HSE06 + spin-orbit coupling predicts that electrons as charge carriers in Ca3 P4 Si2 in P21/c, #14 has a 900 K Seebeck coefficient when doped to 1e+18 carriers per cubic centimeter of -661 μV/K, a 900 K Seebeck coefficient when doped to 1e+19 carriers per cubic centimeter of -463 μV/K, a 900 K Seebeck coefficient when doped to 1e+20 carriers per cubic centimeter of -268 μV/K and a 900 K Seebeck coefficient when doped to 1e+21 carriers per cubic centimeter of -94 μV/K.

HSE06 + spin-orbit coupling predicts that holes in MgZn3W4O16 in P2 has a 900 K Seebeck coefficient when doped to 1e+18 carriers per cubic centimeter of 829 μV/K, a 900 K Seebeck coefficient when doped to 1e+19 carriers per cubic centimeter of 630 μV/K, a 900 K Seebeck coefficient when doped to 1e+20 carriers per cubic centimeter of 432 μV/K and a 900 K Seebeck coefficient when doped to 1e+21 carriers per cubic centimeter of 237 μV/K.

r2SCAN + spin-orbit coupling gives holes in the valence band of H1 O3 P1 Sn1 in Cc, #9 a 900 K Seebeck coefficient when doped to 1e+18 carriers per cubic centimeter of 711 μV/K, a 900 K Seebeck coefficient when doped to 1e+19 carriers per cubic centimeter of 512 μV/K, a 900 K Seebeck coefficient when doped to 1e+20 carriers per cubic centimeter of 316 μV/K and a 900 K Seebeck coefficient when doped to 1e+21 carriers per cubic centimeter of 133 μV/K.

r2SCAN + spin-orbit coupling gives holes in K2Pb(OH)6 in R-3 a 900 K Seebeck coefficient when doped to 1e+18 carriers per cubic centimeter of 858 μV/K, a 900 K Seebeck coefficient when doped to 1e+19 carriers per cubic centimeter of 660 μV/K, a 900 K Seebeck coefficient when doped to 1e+20 carriers per cubic centimeter of 461 μV/K and a 900 K Seebeck coefficient when doped to 1e+21 carriers per cubic centimeter of 262 μV/K.